{"compound": "hexagonal CaAl2O4", "system": "calculated at 300 K", "method": "DFT-r2SCAN", "lattice thermal conductivity (κl) along [100] [W/m-K]": 2.5, "b-axis lattice thermal conductivity [W/m-K]": 2.5, "lattice thermal conductivity along the c axis [W/m-K]": 2.6}
{"compound": "monoclinic MnC6O2N6H8", "space_group": "No. 12", "method": "r²SCAN+rVV10 and HSE06", "remark": "has imaginary modes", "high-frequency dielectric constant": 2.53, "refraction index": 1.59, "Δn": 0.320, "R (below Eg)": 0.052, "optical polarizability [Å³ per formula unit]": 20.3, "maximum polar LO phonon wavenumber [cm-1]": 3434}